Calculated properties

Calculations on the germanium–iron complex (Ge_{Si}–Fe_{i}) in Si (net magnetization 3 μB (q = +1), 2 μB (q = 0)) with DD-r2SCAN (remark: the pair isn't bound at some charges) yield a generalized coordinate change ΔQ, charge states +1/0 of 1.10 amu^½ Å and a maximum ionic displacement between the +1 and 0 charge states of 0.10 Å.

Calculations on an oxygen–zirconium divacancy (V_{O}–V_{Zr}) in ZrHfO4 (Pc, monoclinic) (O site, 2 Hf + 1 Zr neighbours at a mean 2.11 Å, net moment 1 μB at charge +1 and 0 μB at charge 0, metastable form at charge 0) with HISS yield a generalized coordinate change ΔQ, charge states +1/0 of 2.85 amu^½ Å and a maximum ionic displacement between the +1 and 0 charge states of 0.26 Å.

Calculations on an iron-on-silicon substitution (Fe_{Si}) in 3C-SiC (net magnetization 3 μB (q = +1), 4 μB (q = 0)) with HISS yield a generalized coordinate change ΔQ, charge states +1/0 of 0.76 amu^½ Å and a maximum ionic displacement between the +1 and 0 charge states of 0.06 Å.

Calculations on a beryllium-on-aluminum substitution (Be_{Al}) in alpha-Al2O3 (R-3c, rhombohedral) (net magnetization 3 μB (q = +2), 2 μB (q = +1)) with HISS (remark: the spin is unsure) yield a generalized coordinate change ΔQ, charge states +2/+1 of 1.66 amu^½ Å and a maximum ionic displacement between the +2 and +1 charge states of 0.17 Å.

Calculations on a technetium-on-zirconium substitution (Tc_{Zr}) in monoclinic ZrO2 (P21/c, monoclinic) (N↑ − N↓ equivalent to 2 μB at q = -3 and 1 μB at q = -4, higher-lying local minimum at q = -3) with HSE (remark: one charge is never the lowest (negative U)) yield a generalized coordinate change ΔQ, charge states -3/-4 of 8.09 amu^½ Å and a maximum ionic displacement between the -3 and -4 charge states of 0.94 Å.

Calculations on the scandium–copper complex (Sc_{Hf}–Cu_{i}) in monoclinic HfO2 (N↑ − N↓ equivalent to 0 μB at q = 0 and 1 μB at q = -1, higher-lying local minimum at q = 0) with HSE (remark: one charge is never the lowest (negative U)) yield a generalized coordinate change ΔQ, charge states 0/-1 of 3.01 amu^½ Å and a maximum ionic displacement between the 0 and -1 charge states of 0.18 Å.

Calculations on the nitrogen–fluorine complex (N_{O}–F_{i}) in alpha-quartz SiO2 (net magnetization 1 μB (q = -1), 0 μB (q = -2)) with r²SCAN (remark: it has rearranged away from the named sites; the pair isn't bound at some charges) yield a generalized coordinate change ΔQ, charge states -1/-2 of 13.30 amu^½ Å and a maximum ionic displacement between the -1 and -2 charge states of 2.30 Å.

Calculations on the silicon–vacancy complex (Si_{Ga}–V_{In}) in monoclinic ZnGaInO4 (P2/m, monoclinic) (ordered cation arrangement, In site with 6 O at 2.19 Å on average, magnetization 1 μB in charge state +1, 2 μB in charge state 0, metastable geometry in both charge states +1 and 0) with HISS (remark: the same atoms are lower as another defect; may be a broken-symmetry spin state; one charge is never the lowest (negative U)) yield a generalized coordinate change ΔQ, charge states +1/0 of 3.52 amu^½ Å and a maximum ionic displacement between the +1 and 0 charge states of 0.21 Å.

With HISS, we obtain for the carbon–titanium complex (C_{Si}–Ti_{Si}) in beta-Si3N4 (P63/m, hexagonal) (N↑ − N↓ equivalent to 1 μB at q = +1 and 0 μB at q = 0, higher-lying local minimum at q = 0) a generalized coordinate change ΔQ, charge states +1/0 of 1.26 amu^½ Å and a maximum ionic displacement between the +1 and 0 charge states of 0.14 Å.

With HSE, we obtain for V_Ga near the HfO2/GaAs(110) interface (3.3 Å deep in GaAs at the lower interface 2, GaAs(110)/HfO2, 4 As neighbours) (remark: one site in one model; the defect moves or rebonds away from this site; not converged with the cell's size; this method missed its lab check; includes rebonding) an offset ΔQ of the potential energy minima in the configuration coordinate diagram, +3/+1 of 28.9 amu^½ Å.

Calculations on a nitrogen-on-oxygen substitution (N_{O}) in rutile SnO2 (P42/mnm, tetragonal) (N↑ − N↓ equivalent to 1 μB at q = +4 and 2 μB at q = +3, higher-lying local minimum at q = +4) with HSE (remark: it has rearranged away from the named sites; the same atoms are lower as another defect; one charge is never the lowest (negative U); an unsure charge correction) yield a generalized coordinate change ΔQ, charge states +4/+3 of 6.48 amu^½ Å and a maximum ionic displacement between the +4 and +3 charge states of 0.65 Å.

Calculations on the nitrogen–vacancy complex (N_{O}–V_{Zn}) in ZnO (N↑ − N↓ equivalent to 2 μB at q = +1 and 1 μB at q = 0, higher-lying local minimum at q = +1) with HISS (remark: one charge is never the lowest (negative U)) yield a generalized coordinate change ΔQ, charge states +1/0 of 3.41 amu^½ Å and a maximum ionic displacement between the +1 and 0 charge states of 0.20 Å.